Calculated properties

- an O vacancy near the interface of amorphous SiO2 on β-Ga2O3(-201), 3.8 Å into the β-Ga2O3 from interface 2, at a site bonded to 3 Ga: HISS (remark: one site in one model; a metastable level in HSE06; the same calculation in HSE06 missed its lab check) thermodynamic transition level ε(+2/+1) relative to the β-Ga2O3 VBM 3.79 eV, thermodynamic transition level ε(+1/0) relative to the β-Ga2O3 VBM 3.00 eV
- O vacancy with 2 N in place of 2 O beside it near the interface of amorphous Al2O3 on β-Ga2O3(-201), 1.1 Å into the β-Ga2O3 from interface 1: TASK (remark: one site in one model; involves a charge at which two N have bonded as N2 or its anion; the defect moves or rebonds away from this site; includes a wider rearrangement of the stack; a broken-symmetry spin state; the same calculation in HSE06 missed its lab check) thermodynamic transition level ε(+6/+2) relative to the β-Ga2O3 VBM 0.91 eV, thermodynamic transition level ε(+4/+2) relative to the β-Ga2O3 VBM 0.74 eV